Simulation summary

Within transition-state theory on rev-vdW-DF2//r²SCAN+rVV10, the reaction O-H* + CoCp2 → O-Co(C5H5)* + CpH (CoCp2 = bis(cyclopentadienyl)cobalt) at a full inhibitor layer of (dimethylamino)trimethylsilane (bound by SiMe3(NMe2) + H* → SiC3H9* + C2H7N; 2.8 per nm²), less one molecule per cell, on a-SiO$_2$ (4.1 OH/nm²) (1.45 nm² cell, gas at 10 Pa) (remark: not checked against measurements; one patch of a glass that a learned potential made; the slab has a lower form; with estimated vibrations) is found to have a log10 of the net rate per site in s⁻¹ at 150 °C, ignoring competing reactions of -12.7, a log10 of the net rate per site in s⁻¹ at 250 °C, ignoring competing reactions of -10.6 and a log10 of the net rate per site in s⁻¹ at 350 °C, ignoring competing reactions of -9.1.